| Formula | Space group | Functional | Result |
|---|---|---|---|
| Ca2HgO2Br2 | No. 12 | DFT-r2SCAN | nearest neighbours (Hg–O) 2.01 Å; nearest neighbours (Ca–O) 2.28 Å; nearest neighbours (Ca–Br) 3.19 Å |
| Sr2Ag5Zn12 | No. 166 | DFT-r2SCAN | nearest neighbours (Ag–Zn) 2.63 Å; nearest neighbours (Zn–Zn) 2.65 Å; nearest neighbours (Ag–Ag) 2.74 Å; nearest neighbours (Sr–Ag) 3.20 Å |
| Pd6CuIn5 | No. 71 | DFT-r2SCAN | nearest neighbours (Pd–In) 2.73 Å; nearest neighbours (Pd–Cu) 2.74 Å |
| La3Os | No. 62 | DFT-r2SCAN | nearest neighbours (La–Os) 2.70 Å |
| Ba2Cu4GeSb3 | No. 115 | DFT-r2SCAN | nearest neighbours (Cu–Ge) 2.64 Å; nearest neighbours (Cu–Sb) 2.64 Å; nearest neighbours (Ba–Sb) 3.49 Å |
| Ru4AlSi3 | No. 139 | DFT-r2SCAN | nearest neighbours (Ru–Si) 2.49 Å; nearest neighbours (Ru–Al) 2.55 Å |
| Nb3Cu3C | No. 227 | DFT-r2SCAN | nearest neighbours (Nb–C) 2.15 Å; nearest neighbours (Cu–Cu) 2.48 Å |
| Nd4Ge3S12 | No. 161 | DFT-r2SCAN | nearest neighbours (Ge–S) 2.20 Å; nearest neighbours (Nd–S) 2.87 Å |
| Y2ScRhPd2Sn3 | No. 38 | DFT-r2SCAN | nearest neighbours (Rh–Sn) 2.71 Å; nearest neighbours (Pd–Sn) 2.79 Å; nearest neighbours (Sc–Pd) 2.94 Å; nearest neighbours (Y–Pd) 3.00 Å |
| SnH5C2PO3 | No. 9 | r2SCAN+rVV10 | nearest neighbours (H–C) 1.09 Å; nearest neighbours (P–O) 1.53 Å; nearest neighbours (Sn–O) 2.10 Å |
| BaAu2Al4 | No. 62 | DFT-r2SCAN | nearest neighbours (Au–Al) 2.52 Å; nearest neighbours (Ba–Al) 3.43 Å |
| MnNiCuGa | F-43m | DFT-r2SCAN | nearest neighbours (Mn–Cu) 2.53 Å; nearest neighbours (Mn–Ni) 2.53 Å; nearest neighbours (Ni–Ga) 2.53 Å |
| ScCoGe3 | Cmmm | DFT-r2SCAN | nearest neighbours (Co–Ge) 2.21 Å; nearest neighbours (Sc–Ge) 2.98 Å |
| K2MnSe2S | No. 2 | r2SCAN+rVV10 | nearest neighbours (Mn–S) 2.20 Å; nearest neighbours (Mn–Se) 2.27 Å; nearest neighbours (K–Se) 3.29 Å |
| RbAgNpCl6 | No. 163 | r2SCAN+rVV10 | nearest neighbours (Np–Cl) 2.62 Å; nearest neighbours (Ag–Cl) 2.74 Å; nearest neighbours (Rb–Cl) 3.23 Å |
| CeSeSI2 | C2/m | r2SCAN+rVV10 | nearest neighbours (Se–S) 2.19 Å; nearest neighbours (Ce–S) 2.78 Å; nearest neighbours (Ce–I) 3.11 Å |
| BaCrN3 | No. 11 | DFT-r2SCAN | nearest neighbours (N–N) 1.29 Å; nearest neighbours (Cr–N) 1.76 Å; nearest neighbours (Ba–N) 2.79 Å |
| LaMg10Zn2 | No. 69 | DFT-r2SCAN | nearest neighbours (Mg–Zn) 2.83 Å; nearest neighbours (Mg–Mg) 2.85 Å; nearest neighbours (La–Mg) 3.52 Å |
| TlCuPdCl6 | No. 5 | r2SCAN+rVV10 | nearest neighbours (Cu–Cl) 2.27 Å; nearest neighbours (Pd–Cl) 2.33 Å; nearest neighbours (Tl–Cl) 3.06 Å |
| Ca2Al | No. 12 | DFT-r2SCAN | nearest neighbours (Al–Al) 2.66 Å; nearest neighbours (Ca–Al) 3.19 Å |
| SrPdZrTe3 | No. 11 | r2SCAN+rVV10 | nearest neighbours (Pd–Te) 2.66 Å; nearest neighbours (Zr–Te) 2.78 Å; nearest neighbours (Sr–Te) 3.27 Å |
| Mn2GaCrO6 | No. 1 | r2SCAN+U | nearest neighbours (Mn–O) 1.90 Å; nearest neighbours (Ga–O) 1.91 Å; nearest neighbours (Cr–O) 1.96 Å |
| Ca2MgRuO6 | No. 12 | DFT-r2SCAN | nearest neighbours (Ru–O) 1.90 Å; nearest neighbours (Mg–O) 2.03 Å; nearest neighbours (Ca–O) 2.32 Å |
| MnPtSbO6 | No. 15 | r2SCAN+U | nearest neighbours (Mn–O) 1.97 Å; nearest neighbours (Sb–O) 1.97 Å; nearest neighbours (Pt–O) 1.99 Å |